crystal; symmetry; system; method; remark; substitution energy E_sub [eV]
Ca2LaNbO6; R3; sulfur on the oxygen site (next to 2 Ca, 1 La and 1 Nb), 1 of 18 replaced; optB88-vdW; doubtful: it includes the strain energy of another functional's geometry; 3.16
Pd2InSb; P-6m2; gallium on the indium site, 1 of 8 replaced; DFT (r2SCAN); -; 0.15
Ba4GeP; Fddd; gallium on the germanium site, 1 of 4 replaced; DFT (r2SCAN); -; 1.03
ScNi2Ag; P4/mmm; titanium on the scandium site, 1 of 8 replaced; hybrid DFT (HSE06); doubtful: it includes the strain energy of another functional's geometry; 1.27
LiAgAl2Se4; I-42m; cadmium on the silver site, 1 of 5 replaced; DFT (PBEsol); -; 0.72
WIr2In; P4/mmm; aluminum on the indium site, 1 of 8 replaced; PET-OMat-S (machine-learned potential); -; -1.08
Zr2NiGe2; C2/m; palladium on the nickel site, 1 of 6 replaced; hybrid DFT (HSE06); -; -0.14
β′-Mg9Si5; -; manganese on the silicon site (site 3 of 3), 1 of 10 replaced; r2SCAN+rVV10; doubtful: it includes the strain energy of another functional's geometry; 2.15
VCo3; Pm-3m; bismuth on the vanadium site, 1 of 8 replaced; r2SCAN+SOC; -; 3.39
TaMnGe; P-62m; niobium on the tantalum site, 1 of 9 replaced; MACE-MPA-0 (machine-learned potential); -; -0.17
δ-Al3Ni2; P-3m1; mercury on the aluminum site (11-fold site), 1 of 18 replaced; DFT (LDA); doubtful: it includes the strain energy of another functional's geometry; 1.41
Pd3Se8; R-3; copper on the palladium site, 1 of 9 replaced; r2SCAN+rVV10; -; 0.50
LaRh6Se8; R-3; nitrogen on the selenium site (3-fold site), 1 of 16 replaced; r2SCAN-L; doubtful: it includes the strain energy of another functional's geometry; 1.45
Co21B6Sn2; Fm-3m; manganese on the cobalt site (12-fold site), 1 of 21 replaced; DFT (r2SCAN); doubtful; -0.65
Ag5Cu3; Pmm2; In substituting for Ag (next to 7 Ag and 6 Cu), 1 in 20; r2SCAN+SOC; doubtful: it includes the strain energy of another functional's geometry; -0.26
Sr2Ir2InSi; P4mm; hafnium on the strontium site (9-fold site), 1 of 8 replaced; rev-vdW-DF2; doubtful: it includes the strain energy of another functional's geometry; 0.57
HfTi2GeO8; Immm; fluorine on the oxygen site (next to 1 Hf and 2 Ti), 1 of 32 replaced; r2SCAN+D3(BJ)-ATM; -; -0.42
Ti3Ni2Si4; C2/m; cobalt on the nickel site, 1 of 8 replaced; DFT (r2SCAN); -; 0.34
CoNi5Ge2; Pbam; silicon on the germanium site, 1 of 8 replaced; hybrid DFT (HSE06); doubtful: it includes the strain energy of another functional's geometry; -0.58
HgIn4P4S; R3m; Cd substituting for In (site 2 of 4), 1 in 16; hybrid DFT (HSE06); -; 1.43
GeSi12C; R3m; gallium on the germanium site, 1 of 4 replaced; r2SCAN+SOC; doubtful: it includes the strain energy of another functional's geometry; 0.52
LaV2Si2C; P4/mmm; germanium on the silicon site, 1 of 8 replaced; DFT (LDA); doubtful: it includes the strain energy of another functional's geometry; 0.07
Y2Au; Pnma; palladium on the gold site, 1 of 8 replaced; DFT (PBEsol); -; 0.18
RhNbSe2Te2; Pm; Cl substituting for Se (next to 2 Nb and 1 Rh), 1 in 8; rev-vdW-DF2; -; -0.07